Calculated properties

RbAuF6 (R-3m); HSE (remark: without LO-TO splitting); top zone-centre optical mode: 641 cm^-1
LuSbTe (I4/mmm); MACE-MPA-0 (machine-learned potential); bulk modulus K: 62 GPa